DFT-HSE06 run on NaLi2In3Rh4F24 in R-3, No. 148 finished: theoretical E_g = 3.62 eV
DFT-HSE06 run on Zn3Al2Sn3N8 in Pc, No. 7 finished: theoretical E_g = 1.95 eV
GW (G0W0@HSE06) run on HgZn2Te3 in Cc, No. 9, start: HSE06 finished: theoretical E_g = 1.78 eV
DFT-r2SCAN run on GaF2 in Pnma, No. 62 finished: theoretical E_g = 3.58 eV